DFT results

## In3P2As in Imm2
PET-MAD-S 1.6+D3(BJ) (machine-learned potential) results
formation energy: -0.36 eV per atom

## BaCaZnN2 in Cmcm
DFT-PBE results
mean atomic volume: 19.8 Å3/atom

## GaB3P4 in P-43m
DFT-PBE results
mean atomic volume: 13.8 Å3/atom

## Ba2PbTiO6 in Cm, neutral oxygen interstitial, 30-atom supercell, referenced to the pure elements
SevenNet-0 (machine-learned potential) results
defect formation energy: 0.84 eV

## MnRu3 in P63/mmc, neutral antisite ruthenium on the manganese sublattice, 24-site supercell
DFT (LDA) results
remark: doubtful
total spin magnetic moment of the cell: 0.004 Bohr magnetons
max. atomic spin moment ms: 0.004 Bohr magnetons

## orthorhombic PtSi, (010) surface, 5.4 Å slab
r2SCAN+rVV10 results
N(E) within ~0.4 eV of EF: 0.401 states/eV per atom

## Ca3Ag3P2As in P3, neutral P vacancy (next to 6 Ag and 3 Ca), 27-atom cell, from the pure elements
rSCAN results
remark: doubtful: it includes the strain energy of another functional's geometry
defect formation energy: 2.29 eV

## Na2Li4InSb in R-3m, neutral missing indium atom, 32-atom supercell, referenced to the pure elements
DFT-PBEsol results
remark: doubtful
defect formation energy: 1.02 eV